crystal	space group	system	functional	remark	result
gallium(III) nitride	-	complex formed by substitutional F on the N site and substitutional P on the N site, charge 0, atom: P with 4 Ga at 2.22 to 2.28 Å, part of the defect	HSE06 ΔSCF on r²SCAN geometries	such values missed their lab check, which had only other elements	P 2p BE shift referenced to the phosphorus-on-gallium defect with charge +2 -6.23 eV
germanium	-	complex formed by a substitutional P atom and a F interstitial, at the measured lattice, charge 0, atom: P with 4 Ge at 2.40 to 2.62 Å, part of the defect	PBEsol ΔSCF on r²SCAN geometries	such values missed their lab check, which had only other elements; one k-point can split like atoms by about 0.3 eV; less sure, as charge may have moved towards the hole	P 2p BE shift referenced to the phosphorus-on-germanium defect with charge +1 -0.54 eV
4H-carborundum	P6_3mc	complex formed by substitutional P on the C site and interstitial C, 4H polytype, charge -1, on the C site with 4 Si at 1.88 to 1.90 Å, atom: P with 4 Si at 2.12 to 2.16 Å, part of the defect	HSE06 ΔSCF on r²SCAN geometries	such values missed their lab check, which had only other elements	P 2p BE shift referenced to the phosphorus-on-silicon defect with charge +1 -4.18 eV
α-quartz silicon dioxide	-	complex formed by substitutional P on the Si site and substitutional Sn on the Si site, charge +1, atom: P with 4 O at 1.52 to 1.54 Å, part of the defect	r²SCAN ΔSCF	such values missed their lab check, which had only other elements	P 2p BE shift referenced to the phosphorus-on-silicon defect with charge +1 -0.35 eV; P 2p initial-state CLS vs. P_Si (q = +1) -0.29 eV; final-state contribution to the P 2p core-level shift relative to P on the Si site in charge state +1 -0.06 eV
zinc-blende Si0.5Ge0.5	-	complex formed by substitutional P on the Si site and a H interstitial, an ordered alloy, charge 0, atom: P with 1 H at 1.49 Å and 4 Ge at 2.38 to 2.73 Å, part of the defect	HSE06 ΔSCF on r²SCAN geometries	such values missed their lab check, which had only other elements; one k-point can split like atoms by about 0.3 eV	P 2p BE shift referenced to the phosphorus-on-germanium defect with charge +1 -0.53 eV
zinc-blende InP	F-43m	P on In's site, charge 0, atom: P with 3 P at 2.24 Å, part of the defect	r²SCAN ΔSCF	such values missed their lab check, which had only other elements; one k-point can split like atoms by about 0.3 eV	P 2p core-level binding energy shift from the defect-free crystal 1.70 eV; P 2p BE shift due to initial-state effects, relative to the perfect lattice 1.54 eV; final-state contribution to the P 2p core-level shift relative to the perfect crystal 0.16 eV